Calculations on one impact of a neutral 14.3 eV Xe atom on clean Pt(111) (incident at 45° from the normal, on a line that passes 1.61 Å from Pt at the top and 1.20 Å from Pt at the top, slab at 0 K, at the moment of the greatest force on the projectile) with r2SCAN molecular dynamics (remark: one trajectory, not a mean) yield a F_projectile of 13.3 eV/Å, a projectile distance to the closest platinum atom of 2.18 Å, a depth z of the projectile (z = 0 at the topmost host atom, z > 0 below) of -1.54 Å and a projectile kinetic energy of 7.56 eV.
Calculations on one impact of a neutral 48 eV Ar atom on (0001) graphite surface (incident along the normal, on a line that passes 0.70 Å from C at the top and 0.72 Å from C at the top, slab at 0 K, at the moment of the greatest force on the projectile) with r2SCAN molecular dynamics (remark: one trajectory, not a mean) yield a F_projectile of 36.3 eV/Å, a projectile distance to the closest carbon atom of 1.46 Å, a depth z of the projectile (z = 0 at the topmost host atom, z > 0 below) of -1.00 Å and a projectile kinetic energy of 21.27 eV.
Calculations on one impact of a neutral 25 eV He atom on monoclinic-phase HfO₂(1̄11) without adsorbates (incident along the normal, aimed at a point 0.1 Å from the highest Hf atom, on a line that passes 1.69 Å from O at the top and 0.10 Å from Hf 0.9 Å below the top, slab at 0 K, at the moment of the greatest force on the projectile) with r2SCAN molecular dynamics (remark: one trajectory, not a mean) yield a F_projectile of 102.9 eV/Å, a projectile distance to the closest hafnium atom of 1.01 Å, a depth z of the projectile (z = 0 at the topmost host atom, z > 0 below) of -0.10 Å and a projectile kinetic energy of 0.15 eV.
Calculations on one impact of a neutral 5 eV Cl atom on clean W(110) (incident along the normal, aimed at a point 0.1 Å from the highest W atom, on a line that passes 0.10 Å from W at the top and 1.48 Å from W 2.1 Å below the top, slab at 0 K, at the moment of the greatest force on the projectile) with r2SCAN molecular dynamics (remark: one trajectory, not a mean) yield a F_projectile of 37.2 eV/Å, a projectile distance to the closest tungsten atom of 1.68 Å, a depth z of the projectile (z = 0 at the topmost host atom, z > 0 below) of -1.69 Å and a projectile kinetic energy of 0.09 eV.
Calculations on one impact of a neutral 50 eV Ar atom on initially adsorbate-free p(2×2) asymmetric-dimer Si(100) slab with F added at an areal density of 13.5 nm⁻² (incident at 75° from the normal, on a line that passes 1.42 Å from F 0.9 Å above the top and 1.69 Å from F 0.3 Å above the top, slab at 0 K, at the moment of the greatest force on the projectile) with r2SCAN molecular dynamics (remark: one trajectory, not a mean) yield a F_projectile of 14.2 eV/Å, a projectile distance to the closest fluorine atom of 1.79 Å, a depth z of the projectile (z = 0 at the topmost host atom, z > 0 below) of -2.45 Å and a projectile kinetic energy of 44.69 eV.
Calculations on one impact of a neutral 25 eV Ar atom on rearranged form of amorphous SiO2 with F (incident along the normal, aimed at a point 0.1 Å from the middle of the widest gap between the top atoms, on a line that passes 1.84 Å from F 0.5 Å below the top and 1.56 Å from O 1.2 Å below the top, slab at 0 K, at the moment of the greatest force on the projectile) with r2SCAN molecular dynamics (remark: one trajectory, not a mean; a learned potential made the glass) yield a F_projectile of 20.0 eV/Å, a projectile distance to the closest oxygen atom of 1.73 Å and a depth z of the projectile (z = 0 at the topmost host atom, z > 0 below) of 2.69 Å.
Calculations on one impact of a neutral 35 eV Ar atom on clean Mo(110) (incident along the normal, on a line that passes 0.87 Å from Mo at the top and 0.84 Å from Mo 2.1 Å below the top, slab at 0 K, at the moment of the greatest force on the projectile) with r2SCAN molecular dynamics (remark: one trajectory, not a mean) yield a F_projectile of 62.8 eV/Å, a projectile distance to the closest molybdenum atom of 1.52 Å, a depth z of the projectile (z = 0 at the topmost host atom, z > 0 below) of -1.06 Å and a projectile kinetic energy of 11.44 eV.
Calculations on one impact of a neutral 5 eV Cl atom on single layer of MoS₂ (incident along the normal, on a line that passes 1.44 Å from S at the top and 1.89 Å from S at the top, slab at 0 K, at the moment of the greatest force on the projectile) with r2SCAN molecular dynamics (remark: one trajectory, not a mean) yield a F_projectile of 10.7 eV/Å, a projectile distance to the closest sulfur atom of 1.79 Å, a depth z of the projectile (z = 0 at the topmost host atom, z > 0 below) of -1.06 Å and a projectile kinetic energy of 0.48 eV.